Task: estimate the r²SCAN+rVV10 result for a MnPt(110)/Bi(0001) junction.
Answer: work of interfacial separation 1.49 J m⁻², d_min (film–substrate) 2.68 Å and V_CPD 0.45 eV

Q: What does r²SCAN+rVV10 give for Ag(001) on MoN(10−11) (δ-MoN structure)?
A: The work of separation (WoS) is 2.03 J m⁻², the effective work of adhesion min(W_sep, 2γ_metal) is 2.03 J m⁻², the wetting angle θ is 56 degrees and the equilibrium interfacial distance d0 is 2.09 Å.

Task: estimate the r²SCAN+rVV10 result for a LaZn(111)/WSi₂(110) junction.
Answer: work of interfacial separation 2.84 J m⁻², d_min (film–substrate) 2.44 Å and V_CPD -1.06 eV

Task: estimate the r²SCAN+rVV10 result for a Pd(100)/ZrSiO₄(110) junction (remark: this method failed a lab check: work of separation).
Answer: work of interfacial separation 1.09 J m⁻²

Task: estimate the r²SCAN+rVV10 result for bilayer In2Te5 (remark: this method failed a lab check: work of separation).
Answer: interlayer separation energy 0.286 J m⁻²

Task: estimate the r²SCAN+rVV10 result for Rh(001) on TeO2(100) (paratellurite structure) (remark: this method failed its lab check).
Answer: work of separation (WoS) 1.17 J m⁻², effective work of adhesion min(W_sep, 2γ_metal) 1.17 J m⁻² and wetting angle θ 128 degrees

Q: What does r²SCAN+rVV10 give for an InSe(0001) [P-6m2]/Ga₂Te₅(100) junction?
A: The work of interfacial separation is 0.18 J m⁻², the d_min (film–substrate) is 3.64 Å and the interface dipole potential step ΔV is 0.05 eV.

Q: What does r²SCAN+rVV10 give for a Ni(100)/ScRh₃(100) junction?
A: The work of interfacial separation is 4.69 J m⁻², the d_min (film–substrate) is 2.42 Å and the V_CPD is 0.13 eV.

Q: What does r²SCAN+rVV10 give for a MoSe₂(0001)/AlNbO₄(001) junction?
A: The work of interfacial separation is 0.39 J m⁻², the d_min (film–substrate) is 3.21 Å and the interface dipole potential step ΔV is -0.05 eV.

Q: What does r²SCAN+rVV10 give for a Pa(101)/Pt₂Si₃(0001) junction?
A: The work of interfacial separation is 3.47 J m⁻², the d_min (film–substrate) is 2.82 Å and the V_CPD is -0.82 eV.

Q: What does r²SCAN+rVV10 give for VSi₂(0001) covered by Cu(111)?
A: The work of separation (WoS) is 3.17 J m⁻², the effective work of adhesion min(W_sep, 2γ_metal) is 3.17 J m⁻², the wetting angle θ is 45 degrees and the equilibrium interfacial distance d0 is 2.03 Å.

Q: What does r²SCAN+rVV10 give for Imma Zn2SnO4(101) [spinel (111)] on P63/mmc MoS2(0001)?
A: The work of interfacial separation is 0.45 J m⁻², the d_min (film–substrate) is 2.49 Å and the interface dipole potential step ΔV is 1.88 eV.

Task: estimate the r²SCAN+rVV10 result for a ScTe(10-10)/triclinic HfZrO₄(110) [baddeleyite (110)] junction (remark: this method failed a lab check: work of separation).
Answer: work of interfacial separation 0.69 J m⁻²

Q: What does r²SCAN+rVV10 give for a Si₂CN₄(100)/hexagonal CdS(11-20) junction?
A: The work of interfacial separation is 0.72 J m⁻², the d_min (film–substrate) is 2.18 Å and the interface dipole potential step ΔV is 0.61 eV.

Task: estimate the r²SCAN+rVV10 result for a Pt₂Si(100)/CdSnAs₂(100) junction (remark: this method failed a lab check: work of separation).
Answer: work of interfacial separation 1.74 J m⁻²

Task: estimate the r²SCAN+rVV10 result for a CsCl(100)/NiO(100) junction.
Answer: work of interfacial separation 0.41 J m⁻², d_min (film–substrate) 2.49 Å and interface dipole potential step ΔV -0.48 eV

Task: estimate the r²SCAN+rVV10 result for a VIr₃(110)/Ca₃GeO(001) junction (remark: this method failed a lab check: work of separation).
Answer: work of interfacial separation 2.52 J m⁻²

Q: What does r²SCAN+rVV10 give for a BaAg₂(011)/MnAs(10-10) junction?
A: The work of interfacial separation is 1.41 J m⁻², the d_min (film–substrate) is 2.59 Å and the V_CPD is -2.53 eV.

Q: What does r²SCAN+rVV10 give for a Nb₃B₂(100)/BaF₂(110) junction (remark: this method failed a lab check: work of separation)?
A: The work of interfacial separation is 1.11 J m⁻².

Q: What does r²SCAN+rVV10 give for a SnO₂(110)/AgCd₂GaS₄(100) junction?
A: The work of interfacial separation is 1.08 J m⁻², the d_min (film–substrate) is 1.92 Å and the interface dipole potential step ΔV is 0.23 eV.

Q: What does r²SCAN+rVV10 give for a VNi₃(001)/RuSb₂(101) junction (remark: this method failed a lab check: work of separation)?
A: The work of interfacial separation is 3.45 J m⁻².

Q: What does r²SCAN+rVV10 give for a MgWO₄(010)/TeO₂(101) junction?
A: The work of interfacial separation is 0.66 J m⁻², the d_min (film–substrate) is 2.18 Å and the interface dipole potential step ΔV is 0.45 eV.

Q: What does r²SCAN+rVV10 give for a HgCdTe₂(001) [zincblende (100)]/RuSb₂(101) junction?
A: The work of interfacial separation is 0.88 J m⁻², the d_min (film–substrate) is 2.75 Å and the interface dipole potential step ΔV is -0.06 eV.

Task: estimate the r²SCAN+rVV10 result for P42/mnm TiO2(101) on P42/mnm CoF2(101).
Answer: work of interfacial separation 2.21 J m⁻², d_min (film–substrate) 2.00 Å and interface dipole potential step ΔV -0.58 eV